{"compound": "Si_2Ge≡Ge• dangling bond with added Cl, near the SiO2/relaxed Si0.5Ge0.5(001) interface", "system": "0.9 Å into the Si0.5Ge0.5 from interface 1", "method": "HSE06 hybrid DFT", "remark": "one site in one model; shallow levels aren't counted; a lower structure may be missing", "sole stable charge state within the Si0.5Ge0.5 band gap [e]": 0.00}